Calculated properties

We ran MACE-MPA-0 (machine-learned potential) on CaAgGaSb2 (P3m1, No. 156) (-2% biaxial strain parallel to (0001)) and found that its energy relative to the unstrained cell is 5.562 meV/atom and its mean in-plane stress, positive in tension is -1.617 GPa.